PBE gives Sn$_3$SSe$_2$ (space group Cmcm) (remark: doubtful: it includes the strain energy of another functional's geometry) an energy relative to the I4/mmm ordering of -0.733 meV per atom.
optB86b-vdW predicts that Pb$_4$S$_3$Se (space group Pmmm) (remark: doubtful: it includes the strain energy of another functional's geometry) has an energy relative to the I4/mmm ordering of -1.354 meV per atom.
PBEsol gives NbHf$_2$N$_3$ (space group Cmmm) an energy relative to the I4/mmm ordering of 7.673 meV per atom.
PBE gives YSc2InN4 (space group I-4m2) (remark: doubtful: it includes the strain energy of another functional's geometry) an energy relative to the I4/mmm ordering of -20.49 meV per atom.
PBEsol gives Pb3STe2 (space group I4/mmm) (I4mm order) an energy relative to the I4/mmm ordering of 0.000 meV per atom.
MS2 gives Ti$_2$ZrN$_3$ (space group Cmcm) (remark: doubtful: it includes the strain energy of another functional's geometry) an energy relative to the I4/mmm ordering of 1.357 meV per atom.